DFT results

We ran HSE06 on Au<sub>2</sub>CdSiS<sub>2</sub>Se<sub>2</sub> (space group #5) and found that its calculated smallest direct gap is 1.610 eV, its hole effective mass (harmonic mean over directions) is 0.647 m0, its Hill shear modulus is 10.49 GPa, its E<sub>Hill</sub> is 28.84 GPa, its isotropic Poisson ratio (VRH) is 0.375 and its isotropic aggregate V<sub>P</sub> is 2.842 km/s. When AgRhGeS<sub>4</sub> (space group #74) is calculated with WC, the calculated smallest direct gap is 0.776 eV. We ran r2SCAN on CdZn<sub>3</sub>SiO<sub>6</sub> (space group #160) and found that its calculated smallest direct gap is 0.738 eV. We ran HSE06+D3(BJ) on C<sub>22</sub>H<sub>25</sub>Br<sub>2</sub>NO<sub>2</sub>S<sub>2</sub>Ge (space group #2) and found that its calculated smallest direct gap is 2.548 eV. We ran HSE06 on Sn<sub>2</sub>GeZnSe<sub>4</sub> (space group #6) and found that its calculated smallest direct gap is 0.682 eV and its hole effective mass (harmonic mean over directions) is 0.452 m0. When C4Br2F6Te (space group C2/c) is calculated with CAM-B3LYP+SOC, the calculated smallest direct gap is 6.427 eV. We ran LDA on SiSb<sub>4</sub>Te<sub>7</sub> (space group #164) (-2.4% biaxial strain parallel to (0001)) (remark: doubtful: the gap is so narrow that the bands may be crossed or inverted) and found that its calculated smallest direct gap is 0.322 eV. When orthorhombic BeSiN2 (space group Pna21) (-1.5% biaxial strain in the (010) plane) is calculated with DD-r2SCANH, the calculated smallest direct gap is 7.653 eV.